Simulation summary

According to PBE+D3(BJ), Ta3NbS8 (Pmm2) (ε_biax = -1% in the (010) plane) (remark: doubtful) has a DOS within ~0.4 eV of EF of 0.618 states/eV per atom.

According to PET-OMat-S (machine-learned potential), Zr2IrRuNi2Si4 (C222) has a heat of formation of -0.81 eV per atom.

According to PET-MAD-S 1.6 (machine-learned potential), BaSrTiSnO6 (Pmmm) (ε_biax = +1.2% in the (100) plane) has a volume per atom of 13.3 Å³/atom.

According to CHGNet 0.3.0 (machine-learned potential), FeRu (Pm-3m) (+2% biaxial strain in the (001) plane) has a strain-induced change in total energy of -1.491 meV/atom and a mean in-plane stress σ∥ (positive = tensile) of -0.735 GPa.